First-principles data

the aqueous species Ru(C4H5NO4)(H2O)3⁺ (octahedral, doublet, ligand bound by 1 amine N and 2 carboxyl O; ligand, in any protonation state: L-aspartate) was studied in ωB97M-V/SMD//B3LYP-D4 with 12 explicit outer waters, where its total IAO charge of the explicit outer hydration shell equals 0.36 e.
An O atom (in OH; bonded to H, and to Si of the surface) of reacted acetylacetone (enol) (split into C5H7O (on Si) and OH (on Si)) on bare Si(100), with buckled dimers (p(2×2)) (coverage 0.85 per nm²) was studied in HSE06 ΔSCF on r2SCAN+rVV10 geometries (remark: other products may be lower), where its O 1s core-level binding energy (CLBE, from the surface's pre-adsorption vacuum level, aligned to one measured peak) equals 537.03 eV.
The reaction O-H* + Ru(EtCp)2 → O-Ru(EtCp)* + EtCpH (Ru(EtCp)2 = bis(ethylcyclopentadienyl)ruthenium) at a full inhibitor layer of trimethoxy(phenyl)silane (bound by SiPh(OMe)3 + H* → SiC8H11O2* + CH4O; 2.1 per nm²) on OH-terminated amorphous SiO2 (4.1 OH nm⁻²) (1.45 nm² supercell, gas pressure 10 Pa) was studied in transition-state theory on ωB97M-V//r2SCAN+rVV10 (remark: not checked against measurements; one patch of a glass that a learned potential made; the slab has a lower form; with estimated vibrations), where its log10 of the site-normalized net reaction rate in s⁻¹ at 150 °C, with competing channels neglected equals -29.9, its log10 of the site-normalized net reaction rate in s⁻¹ at 250 °C, with competing channels neglected equals -24.8 and its log10 of the site-normalized net reaction rate in s⁻¹ at 350 °C, with competing channels neglected equals -21.4.
Within HSE06, an O atom (bonded to 4 Al at 1.84 to 2.19 Å; 1.8 Å into the amorphous Al2O3 from the interface) in a stack of Al2O3 on As-terminated In0.5Ga0.5As(001) (remark: one small model of the interface; the alloy is an ordered stand-in) is found to have a net charge on O from ground-state IAO population analysis of -0.86 e.